{"formula": "Hg2UO4 (mercury uranium oxide)", "sg": "P2/m, monoclinic", "xc": "HSE06 hybrid DFT", "calculated band gap [eV]": 2.99}
{"formula": "Rb2AuSb (rubidium gold antimonide)", "sg": "Cmcm, orthorhombic", "xc": "r²SCAN+rVV10", "electron band mass [mₑ]": 0.42}
{"formula": "potarite (PdHg)", "sg": "P4/mmm, tetragonal", "xc": "r²SCAN+rVV10", "formation enthalpy [eV/atom]": -0.26, "expt.": "formation enthalpy = -11.3 kcal/mol"}
{"formula": "intermetallic YAuGa", "sg": "Pnma, orthorhombic", "case": "wavelength: 633, thickness: 10", "xc": "DFT (PBE)", "minimum plasma energy over polarizations [eV]": 3.72, "reflectivity R(λ = 633 nm) [%]": 51, "negative of the ratio of the real to the imaginary part of the permittivity at 633 nm": 0.15, "lightness L*": 74, "a* (redness/greenness)": 2, "CIE b*": 5}
{"formula": "TaIrAl2", "sg": "Fm-3m", "xc": "r2SCAN meta-GGA", "formation enthalpy [eV/atom]": -0.36}
{"formula": "SrPt2Ge2 (strontium platinum germanide)", "sg": "I4/mmm, tetragonal", "case": "wavelength: 633, thickness: 10", "xc": "r2SCAN meta-GGA", "minimum plasma energy over polarizations [eV]": 5.13, "intermediate principal plasma energy normalized to the largest": 1, "reflectivity R(λ = 633 nm) [%]": 46, "negative of the ratio of the real to the imaginary part of the permittivity at 633 nm": 0.19, "lightness L*": 73, "a* (redness/greenness)": 0.00}
{"formula": "NaBaPdH3", "sg": "P63/mmc", "xc": "HSE06 hybrid DFT", "calculated band gap [eV]": 2.34}
{"formula": "Y2(CO3)3", "sg": "Cm, monoclinic", "xc": "HSE06 hybrid DFT", "volume per atom [Å3/atom]": 11.8}
{"formula": "Hg4ScF5 (mercury scandium fluoride)", "sg": "Cmmm, orthorhombic", "xc": "HSE06 hybrid DFT", "calculated band gap [eV]": 0.84}
{"formula": "SmB2C2", "sg": "P4/mbm, tetragonal", "xc": "DFT (PBEsol)", "αK_T (PBEsol, 300 K) [MPa/K]": 2.78, "absolute value of the mean linear thermal expansion coefficient at 300 K (PBEsol) [ppm/K]": 5.9}
{"formula": "LiHCO2·H2O", "sg": "Amm2, orthorhombic", "xc": "HSE06 hybrid DFT", "calculated band gap [eV]": 6.50}
{"formula": "intermetallic YAlSn2", "sg": "P4/mmm, tetragonal", "xc": "DFT (PBEsol)", "formation enthalpy [eV/atom]": -0.46}
{"formula": "gittinsite (CaZrSi2O7)", "xc": "r2SCAN meta-GGA", "ε_inf": 3.17, "min ω_opt(Γ) [cm⁻¹]": 83, "ω_max(Γ) with LO–TO splitting [cm⁻¹]": 1104}
{"formula": "LaCo3O6 (lanthanum cobalt oxide)", "sg": "C2/m, monoclinic", "case": "temperature: 300", "xc": "Boltzmann equation in r²SCAN+U", "average κ_lat (r2SCAN+U, 300 K) [W/m·K]": 31.6, "smallest principal value of the lattice thermal conductivity tensor at 300 K from the Boltzmann transport equation with r²SCAN+U [W/m·K]": 12.21, "ratio of κph along the most conductive direction to that along the least conductive (300 K, Boltzmann equation, r²SCAN+U)": 3.75, "average frequency-normalised phonon broadening at 300 K at the r2SCAN+U level [%]": 0.5, "relative contribution of phonon coherences to the lattice thermal conductivity at 300 K (BTE, r2SCAN+U) [%]": 1}
{"formula": "Cr4TaN5 (chromium tantalum nitride)", "sg": "P-6m2, hexagonal", "xc": "r2SCAN meta-GGA", "volume per atom [Å3/atom]": 9.3}
{"formula": "intermetallic NbOs3", "sg": "Pm-3m, cubic", "xc": "r2SCAN meta-GGA", "formation enthalpy [eV/atom]": -0.09}
{"formula": "TaC2O4", "sg": "C2/m, monoclinic", "xc": "r²SCAN+rVV10", "calculated band gap [eV]": 2.15}
{"formula": "CsCl-type AgZn", "xc": "DFT (PBEsol)", "square-wire resistivity ρ (w = 8 nm, T = 300 K) [uOhm cm]": 14.0}
{"formula": "CaAgI (calcium silver iodide)", "sg": "P-3m1, trigonal", "xc": "r²SCAN+rVV10", "mass density [g/cm3]": 4.70, "E_compound − E_competing phases [meV/atom]": 98, "cohesive energy [eV/atom]": 3.23, "DOS at EF [per eV per atom]": 0.19}
{"formula": "Ba2CePtO6 (barium cerium platinum oxide)", "sg": "Fm-3m, cubic", "xc": "r2SCAN meta-GGA", "r2SCAN average phonon linewidth-to-frequency ratio at 300 K [%]": 1.9, "lattice contribution to the thermal conductivity at 300 K, maximized over direction (Boltzmann equation, r2SCAN functional) [W/m·K]": 5.74, "r2SCAN BTE mean free path Λ50 at 50% thermal conductivity accumulation at 300 K [nm]": 9.2, "isotope-pure κph at T = 300 K, averaged over directions (BTE, r2SCAN) [W/m·K]": 5.78, "four-phonon scattering rate of heat-carrying phonons normalized to their total rate at 300 K (Boltzmann equation, r2SCAN functional) [%]": 17}
{"formula": "BaRhN (barium rhodium nitride)", "sg": "P4/mmm, tetragonal", "xc": "r²SCAN+D3", "volume per atom [Å3/atom]": 21.0}
{"formula": "LiCu2TaO4", "sg": "C2/c", "case": "element: O", "xc": "r2SCAN meta-GGA", "mean screening shift of the O 1s core level [eV]": 1.35}
{"formula": "RbYHg4", "sg": "P6/mmm", "xc": "r2SCAN meta-GGA", "bulk resistivity at room temperature [uOhm cm]": 69.0}
{"formula": "ordered ScOI0.5Cl0.5", "sg": "Pmm2, orthorhombic", "xc": "r²SCAN+D4", "electron density-of-states effective mass [mₑ]": 3.24, "minimum energy separation to the next conduction band for states near the CBM [eV]": 0.32, "electron effective mass in the lightest direction [mₑ]": 0.78, "CB to CB+1 separation ΔE at the CBM k-point [eV]": 0.40, "valence-band DOS effective mass [mₑ]": 2.76, "smallest energy separation to the next band among states near the valence band maximum [eV]": 1.74}